Crystal & System & Method & Remark & out-of-plane IR intensity per cell [km/mol] \\
\hline
α-cristobalite SiO$_{2}$(101) surface with 4.9 single silanol groups per nm² & band of the skeletal bend at Mo bonded to three N and O (mixed with the Mo-N stretch of N bonded to C and Mo; skeletal bend at C bonded to three C and N; the higher in wavenumber of 2 such; one mode per cell) at the reacting site after the step O-H* + Mo(NtBu)2(NMe2)2 → O-Mo(NtBu)2(NMe2)* + HNMe2, 1.6 nm² cell & GGA-PBEsol & not checked against measurements; the product may have lower forms & 1.1 \\